With HLE17, we obtain for Cs2NaCoC6N6 in Fm-3m, #225 (under biaxial strain of +1.2% in the (001) plane) a calculated band gap of 4.5 eV.
With DFT-HSE06, we obtain for Ba3SiO5 in I4/mcm, #140 a calculated band gap of 5.1 eV.
With SOGGA, we obtain for TiCu2Al in P63/mmc, #194 a calculated band gap of 0.0 eV.
Calculations on C5H4O3 in P21/c, #14 (at 6 GPa) with r²SCAN+D4 yield a calculated band gap of 3.4 eV.